W_Hf in B2 HfCo (1 out of 16) was studied in PET-OMat-S (machine-learned potential) (remark: not the ground state), where its substitution energy equals 1.57 eV. Within PBE+D3(BJ), an atomically thin sheet of ordered GaTe0.5Se0.5 [P3m1, trigonal] (2 ML) is found to have a cleavage energy of 0.34 J/m2. Neutral V_Ga in wurtzite gallium nitride (gallium-rich, 36 atoms/cell) was studied in DFT (PBE) (remark: doubtful), where its defect formation energy equals 6.96 eV. Within r²SCAN+rVV10, an atomically thin sheet of ordered Bi2S1.5Te1.5 [C2/m, monoclinic] (2 ML) is found to have an ionization energy of 5.28 eV. Within DFT (PBE), the (100) surface of Cs2ZrPAs [Immm] (5.2 Å film) is found to have a WF of 2.80 eV. Neutral V_Te in trigonal tellurium (biaxially strained by +1% in the (0001) plane, supercell of 27 atoms, pure-element chemical potentials) was studied in MACE-MPA-0+D3(BJ) (machine-learned potential) (remark: doubtful), where its defect formation energy equals 0.70 eV. In experiments on Te (P3121), the vacancy formation energy is 0.8 eV (single crystal, approximate, from quenched-in acceptor concentration attributed to vacancies, quenching). Neutral Mo_i in MoSSe [P-3m1, trigonal] (24 atoms per supercell) was studied in r²SCAN+D3(BJ), where its largest displacement magnitude among host-lattice atoms equals 0.042 Å. Within DFT (LDA), a (11-20)-oriented surface of CoAg [P-6m2, hexagonal] (9.2 Å thick layer) is found to have a mean nearest-neighbour (NN) spacing of 2.417 Å, a slab thickness d between the centres of the outermost atoms of 8.389 Å and a minimum nearest-neighbour distance of 2.191 Å. A (010)-oriented surface of TiMo3CN [Imm2, orthorhombic] (8.5 Å thick layer) was studied in DFT (PBE) (remark: doubtful: it includes the strain energy of another functional's geometry), where its surface energy equals 2.02 J/m2. Within PET-MAD-S 1.6+D3(BJ) (machine-learned potential), BiSb3Se2Te4 [Cm, monoclinic] is found to have a VRH shear modulus G of 17.30 GPa, an E_Hill of 43.08 GPa and a Poisson's ratio νH in the Hill approximation of 0.245. An atomically thin sheet of β-gallium selenide [P6_3/mmc, hexagonal] (2 ML) was studied in hybrid DFT (HSE06), where its electron affinity (EA) equals 3.59 eV. Measurements on GaSe (phase not stated) find an electron affinity of 3.35 eV. The (10-10) surface of wurtzite SiGe [P63mc] (13.5 Å film, hydrogen-capped) was studied in DFT (PBE) (remark: doubtful: it includes the strain energy of another functional's geometry), where its surface energy γ relative to the bulk crystal and gas-phase H2 equals 0.217 J/m2.